Calculated properties

* the reaction TiH(NH2)* → TiH* + NH2* on N/Ti-terminated TiN(100): harmonic transition-state theory on r²SCAN+rVV10//rev-vdW-DF2 (remark: the same calculation in rev-vdW-DF2 missed its lab check on barriers) log10(k_f/s⁻¹) at 200 °C -8.2, log10(k_f/s⁻¹) at 300 °C -4.6, log10(k_f/s⁻¹) at 400 °C -2.0, lg(k_rev/s⁻¹) at 300 °C, site-normalised, unit coverages 10.6